DFT results

| Formula | Theory | Result |
|---|---|---|
| C-polar 3C-SiC(111) surface with a mixed 2:1 H/N termination | VASP (PBE) | grafting energy -0.464 eV per site; ionisation potential 4.50 eV; electron affinity 3.15 eV |
| (2/3 CH3 + 1/3 OH)/Ge(111) (ε = −1%) | PBEsol | grafting energy 0.321 eV per site |
| N on diamond (111) at −2% strain | PBEsol | grafting energy 0.772 eV per site |
| ⅓ F + ⅓ I + ⅓ OLi on Ge(111) at −2% strain | PBEsol | grafting energy -0.754 eV per site |
| ⅔ H + ⅓ Br on Si(111) at −3% strain | PBEsol | grafting energy -0.259 eV per site |
| silicon (111) surface strained by −2% with CH3 groups on two thirds of its sites and bromine on the rest | PBEsol | grafting energy -0.0374 eV per site |
| Si(111) terminated with 2/3 H and 1/3 SiH3 | PBEsol | grafting energy -0.0345 eV per site |
| NC/3C-SiC(111) (Si face, ε = −1%) | PBEsol | grafting energy -0.209 eV per site |